First-principles data

1. Hf4ZrS9Se [P3m1], neutral S interstitial, 45-atom cell, from the pure elements: LDA (remark: doubtful: it includes the strain energy of another functional's geometry) energy of formation 0.58 eV
2. HfMoSb [I4/mmm], neutral Mo-on-Sb antisite, 30-atom cell, from the pure elements: r2SCAN-L (remark: doubtful: it includes the strain energy of another functional's geometry) energy of formation 3.21 eV
3. BiZrHf [No. 107], neutral Bi vacancy (V$_\text{Bi}$), 27-atom supercell, elemental reference states: PET-MAD-S 1.6 (machine-learned potential) energy of formation 2.79 eV
4. Ge4Si11C [Cm], neutral Si vacancy (site 3 of 11), 32-atom cell, from the pure elements: PBEsol energy of formation 1.86 eV
5. GaNi$_{2}$AgF$_{8}$ [No. 65], neutral Ga antisite on the Ni site (Ga$_\text{Ni}$), 24-atom supercell, elemental reference states: PBEsol energy of formation -1.94 eV
6. Al$_{5}$GaCo$_{6}$ [No. 65], neutral Co vacancy (V$_\text{Co}$) (next to 6 Al and 2 Ga), 36-atom supercell, elemental reference states: PBEsol energy of formation 1.08 eV
7. Ru2CoAgAl4 [R-3m], neutral Ru-on-Ag antisite, 32-atom cell, from the pure elements: r2SCAN-L (remark: doubtful: it includes the strain energy of another functional's geometry) energy of formation -2.46 eV
8. GaKSb$_{4}$ [No. 62], neutral K vacancy (V$_\text{K}$), 48-atom supercell, elemental reference states: r2SCAN energy of formation 2.27 eV
9. CuSr$_{2}$ [No. 12], neutral Cu vacancy (V$_\text{Cu}$), Cu-rich limit, 36-atom supercell: MACE-MPA-0 (machine-learned potential) energy of formation 0.54 eV
10. In2PSb [P1], neutral Sb-on-In antisite (site 2 of 4), 32-atom cell, from the pure elements: HSE06 (remark: doubtful: it includes the strain energy of another functional's geometry) energy of formation 2.03 eV
11. SnGeTe$_{3}$ [No. 162], neutral Sn antisite on the Ge site (Sn$_\text{Ge}$), 30-atom supercell, elemental reference states: MS-PBEl (remark: doubtful: it includes the strain energy of another functional's geometry) energy of formation 0.13 eV
12. Ge2Si13C [Cm], neutral Si vacancy (site 10 of 13), 32-atom cell, from the pure elements: PET-OMAD-S (machine-learned potential) (remark: doubtful: a label or description may not fit the structure that was computed) energy of formation 2.28 eV
13. Pb$_{3}$NiY$_{5}$ [No. 193], neutral Y antisite on the Ni site (Y$_\text{Ni}$), 36-atom supercell, elemental reference states: LDA (remark: doubtful: it includes the strain energy of another functional's geometry) energy of formation 1.20 eV
14. Ba2SrV2O8 [R-3m], neutral Sr-on-Ba antisite, 26-atom cell, from the pure elements: HSE06 (remark: doubtful: it includes the strain energy of another functional's geometry) energy of formation 0.21 eV
15. Ru2Cu7Al3 [P3m1], neutral Cu vacancy (next to 4 Al, 7 Cu and 3 Ru), 36-atom cell, from the pure elements: HSE06 (remark: doubtful: it includes the strain energy of another functional's geometry) energy of formation 0.24 eV
16. B4PAs2Sb [Cm], neutral B vacancy (next to 1 As, 2 P and 1 Sb), 48-atom cell, from the pure elements: r2SCAN+D4 energy of formation 2.45 eV
17. MgCdSSe [Cm], neutral Se-on-S antisite (next to 2 Cd and 2 Mg), 36-atom cell, from the pure elements: PBEsol energy of formation 0.29 eV
18. Co$_{3}$Ru$_{3}$W$_{2}$ [No. 187], neutral Co vacancy (V$_\text{Co}$), 24-atom supercell, elemental reference states: mBEEF (remark: doubtful: it includes the strain energy of another functional's geometry) energy of formation 2.44 eV
19. PdPbF6 [R-3m], neutral H interstitial, 32-atom cell, from the pure elements: MACE-MPA-0 (machine-learned potential) energy of formation -1.16 eV
20. TaRbSBr$_{4}$ [No. 5], neutral Rb self-interstitial (Rb$_\text{i}$), 28-atom supercell, elemental reference states: r2SCAN+D3(BJ)-ATM (remark: doubtful: it includes the strain energy of another functional's geometry) energy of formation -0.93 eV
21. AuRb$_{4}$Br$_{3}$ [No. 65], neutral O at an interstitial site (O$_\text{i}$), 32-atom supercell, elemental reference states: r2SCAN+rVV10 energy of formation -1.12 eV
22. Al$_{3}$Np [No. 221], neutral Al vacancy (V$_\text{Al}$), Al-rich limit, 32-atom supercell: PET-OMat-S (machine-learned potential) (remark: not the ground state) energy of formation 1.81 eV
23. HfNiP$_{2}$ [No. 129], neutral P self-interstitial (P$_\text{i}$), 32-atom supercell, elemental reference states: rVV10 (remark: doubtful: it includes the strain energy of another functional's geometry) energy of formation 4.91 eV
24. UAsS [No. 139], neutral S vacancy (V$_\text{S}$), 30-atom supercell, elemental reference states: SOGGA (remark: doubtful: it includes the strain energy of another functional's geometry) energy of formation 4.60 eV